{"formula": "WCl6 on clean W(110)", "case": "coverage 0.88 per nm², reacted: split into WCl4 (on W) and 2 × Cl (on W), 2 W-Cl bonds opened", "xc": "r2SCAN+rVV10", "shortest bond from adsorbate W to surface W [Å]": 2.57, "shortest bond from adsorbate Cl to surface W [Å]": 2.49}
{"formula": "WO2Cl2 adsorbate on the silicon-terminated (112) face of tetragonal-phase WSi2", "xc": "rev-vdW-DF2", "shortest bond from adsorbate W to surface W [Å]": 2.54, "shortest bond from adsorbate W to surface Si [Å]": 2.71, "shortest bond from adsorbate O to surface Si [Å]": 1.67, "longest W-Cl bond length within the adsorbate [Å]": 2.35, "longest W-O bond length within the adsorbate [Å]": 1.96}